* VW₂Mo₅ (space group I4/mmm, No. 139): HSE06 (remark: without LO-TO splitting) maximum zone-center phonon frequency (no LO-TO splitting) 291 1/cm